Computed values

GaB2N2P (#156) was studied in SevenNet-l3i5 (machine-learned potential), where its average volume per atom equals 9 Å^3/atom.
LiCaGa (#187) (biaxially strained by -1.6% in the (0001) plane) was studied in r2SCAN meta-GGA, where its average volume per atom equals 23 Å^3/atom.
ScInN2 (R-3m) was studied in rev-vdW-DF2, where its average volume per atom equals 12 Å^3/atom.
Within PET-MAD-S 1.6 (machine-learned potential), NaMoN3 (#221) is found to have an average volume per atom of 12 Å^3/atom.